DFT results

Within LAK, interstitial N in a TiN(001)/m-ZrO₂(010)/TiN(001) stack with an excess of 5.5 O per nm² (interface #1, 0.7 Å from the electrode's outermost atomic layer, 9.2×10¹³/cm²) (remark: one site in one model) is found to have a ΔN_Bader of the electrode due to the defect (positive for electrons gained) of -0.97 and a net atomic charge of N from Bader analysis of -1.00 e. an O vacancy in a TiN(001)/monoclinic HfO₂(010)/TiN(001) stack (in monoclinic HfO₂, 4.2 Å from the outermost electrode layer at interface 2, site with 3 Hf nearest neighbours, areal density 9.4×10¹³ cm⁻²) was studied in LAK (remark: one site in one model; includes another atom's leaving its site), where its ΔN_Bader of the electrode due to the defect (positive for electrons gained) equals 0.55. Within PBEsol, interstitial H in a stack of orthorhombic Hf0.5Zr0.5O2 between TiN(111) electrodes with 5.6 more O per nm² (interface #1, 2.5 Å from the electrode's outermost atomic layer, 6.3×10¹³/cm²) (remark: one site in one model) is found to have a ΔN_Bader of the electrode due to the defect (positive for electrons gained) of -0.33 and a net atomic charge of H from Bader analysis of -0.49 e.